Computed values

Crystal; Space group; System; Theory; Remark; Defect formation energy [eV]
Zr3SnTe8; P63mc; neutral Sn interstitial, 24-atom cell, from the pure elements; LDA; doubtful: it includes the strain energy of another functional's geometry; -1.23
ordered Sn₀.₄₃₇₅Ge₀.₁₂₅Si₀.₄₃₇₅; #3; neutral Sn-on-Ge antisite defect, 32-atom cell, from the pure elements; rev-vdW-DF2; doubtful: it includes the strain energy of another functional's geometry; 0.16